{"compound": "Mo", "space_group": "Im-3m", "system": "isolated 2.9 nm thick (110) slab, slab of 13 atomic layers, ordered F adlayer (7.1 atoms/nm²) on the top surface", "method": "r²SCAN", "remark": "not checked against measurements", "E_ads per F atom (vs. ½ F2, negative = exothermic, ZPE excluded) [eV]": -4.31}